Calculated properties

CoNi2 (C2/m) by PBEsol+SOC → DOS within ~0.2 eV of EF 1.079 states/eV per atom, largest on-site spin moment 1.659 μ_B, largest orbital moment magnitude on any atom 0.070 μ_B